DFT (r2SCAN) predicts that CoOs2P6 in P-1 has an average volume per atom of 14.2 A^3/atom.

DFT (r2SCAN) predicts that RuB in P-6m2 has an average volume per atom of 10.1 A^3/atom.

DFT (r2SCAN) predicts that the Na-Sr-Mg compound NaSr6Mg23 in Fm-3m has an average volume per atom of 28.4 A^3/atom.

DFT (r2SCAN) predicts that the Sr-Mg-Cu-Zn compound Sr2Mg2Cu3Zn12 in R-3m has an average volume per atom of 16.5 A^3/atom.